Calculated properties

hexagonal BN, B-on-N antisite, at the measured lattice, charge -1, spin 1/2, about C3v symmetry, nucleus: B with 2 N at 1.46 Å and 1 B at 1.57 Å, 1.57 Å from the atom with the most spin, mean of 3 alike by DD-PBE0 on HSE06 geometries => ¹¹B isotropic HFCC -13.8 MHz, axial part b of the boron-11 hyperfine tensor (where A∥ = a + 2b) 5.61 MHz, ¹¹B quadrupolar coupling constant C_Q 4.44 MHz, Voronoi spin population of the atom 0.097 electrons